First-principles data

DD-PBE0 on HSE06 geometries predicts that a Ni dopant on a Si site in zincblende Si0.5Ge0.5 in #216 (an ordered alloy, charge +1, spin 1/2, about C3v symmetry, nucleus: Ge with 1 Ni at 2.34 Å and 3 Si at 2.39 to 2.43 Å, 2.34 Å from the atom with the most spin, mean of 3 alike) (remark: sensitive to the k-mesh; rough, as it's sensitive to the k-mesh; the isotropic part lacks core polarization) has an isotropic ⁷³Ge hyperfine coupling a of -5.39 MHz and an axial ⁷³Ge hyperfine coupling b (A∥ = a + 2b) of -1.38 MHz.

r²SCAN on HSE06 geometries predicts that C at an interstitial site in Ge (germanium) (at the measured lattice, charge +1, spin 1/2, about C2v symmetry, nucleus: Ge with 4 Ge at 2.43 to 2.45 Å, 7.04 Å from the atom with the most spin, mean of 4 alike) (remark: the isotropic part lacks core polarization) has an isotropic ⁷³Ge hyperfine coupling a of -1.54 MHz and an axial ⁷³Ge hyperfine coupling b (A∥ = a + 2b) of -0.16 MHz.